Calculations on Sr2Fe2BiPN (Cm) with PET-OMat-S (machine-learned potential) (remark: without LO-TO splitting) yield a maximum zone-center phonon frequency (no LO-TO splitting) of 736 1/cm.